Calculated properties

Calculations on HfTi3Se8 in P-4m2 (at 1 GPa) with PET-OMat-S (machine-learned potential) yield a V/N of 22.1 Å³/atom.